Within DFT (PBE), Ba2GaTaO6 [P4/mmm, tetragonal] is found to have a lowest optical phonon at the zone centre (negative if imaginary) of 76.95 cm⁻¹, a mean electronic relative permittivity of 5.142 and a long-wavelength refractive index (mean over directions) of 2.268.
A sheet of WSSe (-1% biaxial strain in its plane) was studied in PET-OMat-S+D3(BJ) (machine-learned potential), where its lowest optical phonon at the zone centre (negative if imaginary) equals 199.2 cm⁻¹.